amorphous Ga-Zn oxide (Ga:Zn = 1:2), O atom (bonded to 1 Ga and 2 Zn; 3.56 Å from the defect) at interstitial H (charge -1; as H on metal; nearest metals Zn at 1.7 Å, Ga at 1.7 Å, Ga at 2.7 Å, Zn at 2.8 Å and Zn at 3.1 Å) / HSE06 on r²SCAN geometries (remark: such values missed their lab check; a learned potential made the glass; usually not the lowest form at this charge) / oxygen-17 quadrupolar coupling C_Q 5.23 MHz
amorphous In-Ga-Zn-O (In:Ga:Zn = 1:4:1), O atom (bonded to 1 In and 2 Ga; 3.85 Å from the defect) at an O vacancy (charge +2; the missing O was bonded to 2 Ga and 1 Zn; nearest metals Zn at 2.0 Å, Ga at 2.3 Å, Ga at 2.6 Å, In at 3.0 Å and Ga at 3.7 Å) / HSE06 on r²SCAN geometries (remark: such values missed their lab check; a learned potential made the glass; includes a lasting rearrangement of the glass) / oxygen-17 quadrupolar coupling C_Q 2.90 MHz
amorphous In-Ga-Zn-O (In:Ga:Zn = 2:3:1), O atom (bonded to 2 In and 2 Ga; 2.57 Å from the defect) at interstitial H (charge -1; as a hydroxyl; nearest metals Ga at 2.3 Å, In at 2.7 Å, In at 2.8 Å, In at 3.1 Å and Ga at 3.2 Å) / LAK on r²SCAN geometries (remark: such values missed their lab check; a learned potential made the glass; it may ionize in a larger cell; metals trap two of the electrons, and in HSE06 such forms are almost never as stable as charge +1) / oxygen-17 quadrupolar coupling C_Q -3.42 MHz
a-InGaZnO4 (cooling rate 3 K/ps), O atom (bonded to 1 Ga and 2 Zn; to 1 Ga and 3 Zn without the defect; 2.63 Å from the defect) at an O vacancy with one H 3.4 Å away (charge -1; as H on metal; the missing O was bonded to 2 Ga and 2 Zn; the metals nearest to the vacant site are Zn at 1.3 Å, Zn at 1.6 Å, Ga at 2.3 Å, In at 2.8 Å and Ga at 3.2 Å) / LAK on r²SCAN geometries (remark: such values missed their lab check; a learned potential made the glass; it may ionize in a larger cell; metals trap two of the electrons, and in HSE06 such forms are almost never as stable as charge +1) / oxygen-17 quadrupolar coupling C_Q -2.94 MHz
a-InGaO (In:Ga = 1:2), O atom (bonded to 2 In and 1 Ga; 2.72 Å from the defect) at an O vacancy holding one H (charge +1; as H on metal; the missing O was bonded to 1 In and 2 Ga; nearest metals Ga at 1.8 Å, Ga at 1.9 Å, In at 2.1 Å, Ga at 3.0 Å and Ga at 3.3 Å) / LAK on r²SCAN geometries (remark: such values missed their lab check; a learned potential made the glass) / oxygen-17 quadrupolar coupling C_Q 4.29 MHz
Ga2O3 in the amorphous state, O atom (bonded to 3 Ga; 3.92 Å from the defect) at an O vacancy holding two H (charge +2; as one H on metal and a hydroxyl; the missing O was bonded to 3 Ga; nearest metals Ga at 1.8 Å, Ga at 1.9 Å, Ga at 2.3 Å, Ga at 3.0 Å and Ga at 3.7 Å) / LAK on r²SCAN geometries (remark: such values missed their lab check; a learned potential made the glass) / oxygen-17 quadrupolar coupling C_Q 6.70 MHz
amorphous In-Ga-Zn-O (In:Ga:Zn = 1:3:6), O atom (bonded to 1 Ga and 2 Zn at 1.79 to 1.96 Å), quenched, defect-free, sample ID 5 / r²SCAN with semicore states (remark: such values missed their lab check; a learned potential made the glass) / oxygen-17 quadrupolar coupling C_Q 4.98 MHz
a-GaZnO (Ga:Zn = 2:1), O atom (bonded to 1 Ga and 2 Zn; 3.33 Å from the defect) at interstitial H (charge -1; as a hydroxyl; nearest metals Ga at 2.4 Å, Zn at 2.5 Å, Ga at 2.7 Å, Zn at 2.8 Å and Ga at 2.9 Å) / HSE06 on r²SCAN geometries (remark: such values missed their lab check; a learned potential made the glass; metals trap two of the electrons; includes a lasting rearrangement of the glass) / oxygen-17 quadrupolar coupling C_Q 4.53 MHz
a-InZnO (In:Zn = 5:1), O atom (bonded to 3 In; 3.11 Å from the defect) at an O vacancy holding two H (charge 0; as two H on metals; the missing O was bonded to 2 In and 1 Zn; nearest metals Zn at 1.9 Å, In at 2.2 Å, In at 2.4 Å, Zn at 3.2 Å and In at 3.4 Å) / HSE06 on r²SCAN geometries (remark: such values missed their lab check; a learned potential made the glass; the structure isn't a minimum in HSE06) / oxygen-17 quadrupolar coupling C_Q 4.36 MHz
a-InGaO (In:Ga = 2:1), O atom (bonded to 2 In and 2 Ga at 1.93 to 2.46 Å), quenched, defect-free, sample ID 6 / LAK on r²SCAN geometries (remark: such values missed their lab check; a learned potential made the glass) / oxygen-17 quadrupolar coupling C_Q -4.27 MHz
a-InGaO (In:Ga = 3:1), O atom (bonded to 1 In and 2 Ga at 1.83 to 2.49 Å), quenched, defect-free, sample ID 7 / r²SCAN with semicore states (remark: such values missed their lab check; a learned potential made the glass) / oxygen-17 quadrupolar coupling C_Q 5.56 MHz
amorphous In-Ga-Zn-O (In:Ga:Zn = 5:1:3), O atom (bonded to 2 In and 2 Zn at 2.03 to 2.32 Å), quenched, defect-free, sample ID 6 / r²SCAN with semicore states (remark: such values missed their lab check; a learned potential made the glass; the sign means little, as η is near 1) / oxygen-17 quadrupolar coupling C_Q 2.23 MHz
amorphous In-Ga oxide (In:Ga = 1:5), O atom (bonded to 1 In and 2 Ga; 3.91 Å from the defect) at interstitial H (charge -1; as H on metal; nearest metals Ga at 1.5 Å, In at 2.3 Å, Ga at 2.3 Å, Ga at 3.5 Å and Ga at 3.5 Å) / HSE06 on r²SCAN geometries (remark: such values missed their lab check; a learned potential made the glass; usually not the lowest form at this charge; includes a lasting rearrangement of the glass; the sign means little, as η is near 1) / oxygen-17 quadrupolar coupling C_Q 4.62 MHz
amorphous In-Ga-Zn-O (In:Ga:Zn = 10:1:1), O atom (bonded to 3 In; 3.42 Å from the defect) at an O vacancy holding one H (charge +1; as H on metal; the missing O was bonded to 3 In and 1 Ga; nearest metals Ga at 1.9 Å, In at 2.3 Å, In at 2.5 Å, In at 2.8 Å and In at 3.5 Å) / r2SCAN meta-GGA (remark: such values missed their lab check; a learned potential made the glass) / oxygen-17 quadrupolar coupling C_Q 5.23 MHz / EFG asymmetry parameter η 0.17
a-GaZnO (Ga:Zn = 5:1), O atom (bonded to 3 Ga; 2.77 Å from the defect) (the lower in coupling of 2 such) at an O vacancy holding one H (charge +1; as H on metal; the missing O was bonded to 2 Ga and 1 Zn; nearest metals Ga at 2.0 Å, Ga at 2.0 Å, Zn at 2.6 Å, Ga at 3.1 Å and Ga at 3.3 Å) / HSE06 on r²SCAN geometries (remark: such values missed their lab check; a learned potential made the glass) / oxygen-17 quadrupolar coupling C_Q 5.62 MHz
amorphous In-Ga-Zn-O (In:Ga:Zn = 3:1:1), O atom (bonded to 4 In at 2.12 to 2.31 Å), quenched, defect-free, sample ID 7 / r²SCAN with semicore states (remark: such values missed their lab check; a learned potential made the glass) / oxygen-17 quadrupolar coupling C_Q 3.12 MHz
amorphous In-Ga-Zn-O (In:Ga:Zn = 1:3:2), O atom (bonded to 2 Ga and 1 Zn; 3.63 Å from the defect) at an O vacancy holding one H (charge +1; as H on metal; the missing O was bonded to 2 Ga and 1 Zn; nearest metals Ga at 1.8 Å, Zn at 2.0 Å, Ga at 2.8 Å, Zn at 3.3 Å and Ga at 3.5 Å) / LAK on r²SCAN geometries (remark: such values missed their lab check; a learned potential made the glass; includes a lasting rearrangement of the glass) / oxygen-17 quadrupolar coupling C_Q 5.42 MHz
amorphous In-Ga-Zn-O (In:Ga:Zn = 2:1:2), O atom (bonded to 2 Ga and 1 Zn; to 1 In, 2 Ga and 1 Zn without the defect; 3.30 Å from the defect) at interstitial H (charge -1; as a hydroxyl; nearest metals Zn at 2.3 Å, Zn at 2.4 Å, In at 2.4 Å, Zn at 2.5 Å and Ga at 3.3 Å) / r2SCAN meta-GGA (remark: such values missed their lab check; a learned potential made the glass; it may ionize in a larger cell; metals trap two of the electrons, and in HSE06 such forms are almost never as stable as charge +1) / oxygen-17 quadrupolar coupling C_Q 5.11 MHz / EFG asymmetry parameter η 0.23
amorphous In-Ga-Zn-O (In:Ga:Zn = 2:1:3), O atom (bonded to 1 In and 3 Zn at 1.90 to 2.19 Å), quenched, defect-free, sample ID 5 / LAK on r²SCAN geometries (remark: such values missed their lab check; a learned potential made the glass) / oxygen-17 quadrupolar coupling C_Q 3.56 MHz
a-InGaO (In:Ga = 1:1), O atom (bonded to 3 In and 1 Ga; 2.78 Å from the defect) at an O vacancy holding two H (charge 0; as two H on metals; the missing O was bonded to 2 In and 1 Ga; nearest metals Ga at 1.7 Å, In at 2.2 Å, In at 2.2 Å, In at 3.6 Å and Ga at 3.7 Å) / r2SCAN meta-GGA (remark: such values missed their lab check; a learned potential made the glass) / oxygen-17 quadrupolar coupling C_Q -2.58 MHz / EFG asymmetry parameter η 0.77
amorphous In-Ga-Zn oxide (In:Ga:Zn = 3:1:2), O atom (bonded to 3 In; 2.87 Å from the defect) at an O vacancy with one H 3.6 Å away (charge -1; as H on metal; the missing O was bonded to 3 In and 1 Ga; the metals nearest to the vacant site are Zn at 1.5 Å, Ga at 1.6 Å, In at 2.5 Å, Zn at 2.8 Å and Zn at 3.5 Å) / HSE06 on r²SCAN geometries (remark: such values missed their lab check; a learned potential made the glass; it may ionize in a larger cell; metals trap two of the electrons, and in HSE06 such forms are almost never as stable as charge +1) / oxygen-17 quadrupolar coupling C_Q 4.56 MHz
amorphous In-Ga-Zn oxide (In:Ga:Zn = 1:1:2), O atom (bonded to 1 In, 1 Ga and 2 Zn; 2.82 Å from the defect) at an O vacancy holding one H (charge +1; as H on metal; the missing O was bonded to 2 In and 2 Zn; nearest metals Zn at 1.7 Å, In at 2.2 Å, In at 2.5 Å, Zn at 2.7 Å and Ga at 3.2 Å) / HSE06 on r²SCAN geometries (remark: such values missed their lab check; a learned potential made the glass) / oxygen-17 quadrupolar coupling C_Q -1.91 MHz
a-InZnO (In:Zn = 1:3), O atom (bonded to 4 Zn; 2.51 Å from the defect) at an O vacancy with one H 2.2 Å away (charge -1; as H on metal; the missing O was bonded to 1 In and 3 Zn; the metals nearest to the vacant site are Zn at 1.6 Å, In at 1.9 Å, Zn at 2.1 Å, Zn at 2.2 Å and Zn at 3.2 Å) / r2SCAN meta-GGA (remark: such values missed their lab check; a learned potential made the glass; the structure isn't a minimum in HSE06; it may ionize in a larger cell; metals trap two of the electrons, and in HSE06 such forms are almost never as stable as charge +1) / oxygen-17 quadrupolar coupling C_Q 2.74 MHz / EFG asymmetry parameter η 0.39
amorphous In-Zn oxide (In:Zn = 1:2), O atom (bonded to 4 Zn; 3.06 Å from the defect) at an O vacancy holding two H (charge 0; as two H on metals; the missing O was bonded to 1 In and 3 Zn; nearest metals Zn at 1.9 Å, Zn at 2.0 Å, In at 2.1 Å, Zn at 2.7 Å and Zn at 2.9 Å) / LAK on r²SCAN geometries (remark: such values missed their lab check; a learned potential made the glass) / oxygen-17 quadrupolar coupling C_Q -2.58 MHz